Simulation summary

CoCuBe$_{2}$ (space group P4/mmm, No. 123) by PBEsol with the coupling to phonons → Sommerfeld coefficient γ 2.49 mJ/(mol K²)
CsZnCl$_{3}$ (space group Amm2, No. 38) by HSE06 → calculated band gap 5.18 eV